Within r2SCAN meta-GGA, a Ga atom (bonded to 4 O; 2.43 Å from the defect) at interstitial H (charge -1; as a hydroxyl; nearest metals Ga at 2.4 Å, In at 2.5 Å, Zn at 2.6 Å, In at 2.6 Å and Ga at 3.5 Å) in a-InGaZnO$_{4}$ obtained at a quenching rate of 3 K ps⁻¹ (remark: such values missed their lab check; a learned potential made the glass; metals trap two of the electrons, and in HSE06 such forms are almost never as stable as charge +1; includes a lasting rearrangement of the glass) is found to have a ⁷¹Ga C_Q of -24.9 MHz and an electric field gradient asymmetry parameter of 0.84.